Calculated properties

According to r2SCAN, monoclinic Ga₃Al₄BN₈ [No. 8] has a lattice constant a of 9.923 Å, a lattice constant b of 6.138 Å and a lattice constant c of 7.271 Å. At the PBEsol level, a Ni_Co center (6-fold site) in hexagonal LaCo₄B [No. 191] (x_Ni = 4.17%) shows a lattice constant a of 5.058 Å, a lattice constant c of 6.734 Å, a mean distance from the doped site to its 6 nearest neighbours of 2.442 Å and a change in volume per atom of -0.007 %.